Computed values

* SrLa7Zr6N14 (space group No. 148): r²SCAN enthalpy of formation -1.7 eV atom⁻¹
* Pb21V7O27(PO4)7Te (space group No. 146): r²SCAN+rVV10 enthalpy of formation -2.1 eV atom⁻¹
* Mg3HgB6O13 (space group No. 35): r²SCAN enthalpy of formation -2.5 eV atom⁻¹
* In(SeO4)(OH) (space group No. 2): HSE06+D3 enthalpy of formation -1.1 eV atom⁻¹